{"formula": "Mo4HgPb", "sg": "No. 12", "case": "at 12 GPa", "xc": "PBEsol", "volume [Å^3/atom]": 16.3}
{"formula": "ordered Si0.5Ge0.5", "sg": "No. 194", "xc": "GFN1-xTB (tight binding)", "volume [Å^3/atom]": 18.6}
{"formula": "zinc-blende InP", "sg": "F-43m", "case": "-1.2% biaxial strain in the (110) plane", "measured": "unstrained InP (F-43m): band gap = 1.35 eV (300 K)", "xc": "PBEsol", "computed minimum direct band gap [eV]": 0.407}
{"formula": "Ba3WS6", "sg": "Fm-3m", "case": "at 6 GPa", "xc": "PBE", "volume [Å^3/atom]": 26.5}
{"formula": "HfNbN2", "sg": "C2/m", "xc": "PBEsol", "volume [Å^3/atom]": 11.2}
{"formula": "Ru3NiSi8", "sg": "Pmmm", "xc": "MACE-MPA-0 (machine-learned potential)", "remark": "doubtful: it relaxed to a cell whose proportions differ from the given one's by over 8%", "volume [Å^3/atom]": 14.5}
{"formula": "ZrSnS4", "case": "freestanding sheet, on the lattice of ZrSnSe4", "xc": "r²SCAN", "computed energy band gap [eV]": 0.70}
{"formula": "NbMoCN", "sg": "No. 156", "xc": "PBE", "remark": "without LO-TO splitting", "highest phonon wavenumber at q = 0 (without LO–TO splitting) [cm^-1]": 638}
{"formula": "Cu2GaAlO4", "sg": "No. 164", "xc": "PBEsol", "lowest optical phonon frequency at Γ (imaginary shown as negative) [cm^-1]": 60.93, "mean high-frequency relative permittivity": 5.787, "n_avg (long-wavelength limit, mean over directions)": 2.406, "birefringence (n_e − n_o)": -0.319}
{"formula": "ordered Ga0.5Al0.5N", "sg": "No. 26", "xc": "LDA", "remark": "doubtful: it includes the strain energy of another functional's geometry", "formation energy from the elements [eV atom⁻¹]": -1.29}
{"formula": "Al3Ga2N3As2", "sg": "No. 8", "xc": "PET-OMat-S (machine-learned potential)", "remark": "without LO-TO splitting", "highest phonon wavenumber at q = 0 (without LO–TO splitting) [cm^-1]": 679}
{"formula": "TlBi", "sg": "No. 221", "measured": "a = 3.988 Å (CsCl type (B2))", "xc": "PBEsol", "cell parameter a [Å]": 3.891, "mass per unit volume [g/cm³]": 11.65, "average distance from each atom to its closest neighbor [Å]": 3.369, "minimum distance from Bi to any other atom [Å]": 3.369}
{"formula": "ordered W0.8Mo0.2", "sg": "No. 166", "case": "+2% biaxial strain in the (0001) plane", "xc": "PBEsol", "lowest optical phonon frequency at Γ (imaginary shown as negative) [cm^-1]": 158.1}
{"formula": "Te2Ta2O9", "sg": "Fdd2", "xc": "PBE", "remark": "doubtful: it includes the strain energy of another functional's geometry", "formation energy from the elements [eV atom⁻¹]": -1.90}
{"formula": "InGaAl2O6", "sg": "R3", "case": "+4.5% uniaxial strain along [1-100]", "xc": "PBE", "volume [Å^3/atom]": 10.3}
{"formula": "CuAu-I ordered In0.5Ga0.5As", "xc": "PET-OMat-S (machine-learned potential)", "K_0 [GPa]": 52}
{"formula": "Hf2Si3C5", "sg": "R3m", "xc": "optB88-vdW", "computed energy band gap [eV]": 0.00}
{"formula": "ordered W0.5Mo0.5Si2", "sg": "No. 67", "xc": "SCAN", "remark": "doubtful: it includes the strain energy of another functional's geometry", "formation energy from the elements [eV atom⁻¹]": -0.37}
{"formula": "ordered W0.5Mo0.5Se2", "sg": "No. 187", "case": "+2% biaxial strain in the (0001) plane", "xc": "r²SCAN+D3(BJ)", "CBM effective mass [m₀]": 0.68}
{"formula": "Mg3ZnO4", "sg": "Pmmm", "xc": "PBE", "cell parameter a [Å]": 3.024, "b lattice parameter [Å]": 4.268, "unit-cell edge length c [Å]": 6.038, "mass per unit volume [g/cm³]": 4.311, "average distance from each atom to its closest neighbor [Å]": 2.124, "minimum distance from Zn to any other atom [Å]": 2.134}
{"formula": "Zr3Mo3Bi2", "sg": "No. 155", "xc": "PBE", "remark": "doubtful", "N(E) within ~0.2 eV of E_F [states/eV per atom]": 0.630}
{"formula": "Y2ScAlO6", "sg": "No. 187", "case": "on the lattice of La2ScAlO6", "xc": "PBEsol", "hole conductivity effective mass (directional harmonic mean) [m₀]": 1.252}
{"formula": "MoZrC2", "sg": "No. 186", "case": "at 6 GPa", "xc": "PET-OMat-S (machine-learned potential)", "volume [Å^3/atom]": 13.6}
{"formula": "rutile germanium(IV) oxide", "case": "-0.5% biaxial strain in the (001) plane", "measured": "unstrained GeO2 (rutile, P42/mnm): a = 4.39, c = 2.86 Å, density = 6.28 g/cm³ (298 K)", "xc": "PBEsol", "cell parameter a [Å]": 4.404, "unit-cell edge length c [Å]": 2.896, "mass per unit volume [g/cm³]": 6.186, "average distance from each atom to its closest neighbor [Å]": 1.886, "shortest Ge–neighbor distance in the first coordination shell [Å]": 1.886, "longest center-to-vertex distance in the Ge coordination polyhedron [Å]": 1.905}